Simulation summary

Crystal	Space group	System	Functional	Remark	Result
Cu2SnTe3	Imm2	under biaxial strain of +1.6% in the (001) plane, other dimensions fixed	r²SCAN	-	minimum optical phonon frequency ω_min at the Γ point (imaginary modes negative) 49.28 cm-1
eta-Mn3N2	I4/mmm	-	PBEsol+DMFT	-	largest persistent d-electron local moment in the paramagnet 4.196 μB; instantaneous d-shell moment (maximum over sites) 4.301 μB
ScInN	R-3m	-	PBEsol	-	calculated band gap Eg 0.00 eV
HfBe2	P6/mmm	-	r²SCAN	-	mean atomic volume 13.1 Å3/atom
BaPbSn2F8	Imm2	-	PBEsol	-	mean atomic volume 17.9 Å3/atom
Ir2PtNiAl2	P4mm	-	vdW-DF2	-	mean atomic volume 14.8 Å3/atom
L10 FePt	P4/mmm	at 12 GPa	LDA	without LO-TO splitting	highest Γ-point phonon frequency 265 cm-1
RbCs2TeH	P4/mmm	-	HSE06	-	E_f -0.73 eV atom⁻¹